stibnite Sb2S3 (Pnma), sheet, 2 layers / rev-vdW-DF2 / E_vac − E_VBM 5.58 eV
Ba2LuIrO6 (Fm-3m) / r2SCAN+rVV10 / average DOS within approximately ±0.4 eV of the Fermi level 0.293 states/eV per atom / spin polarization near the Fermi level -89.06 % / largest local magnetic moment (spin contribution) 0.960 Bohr magnetons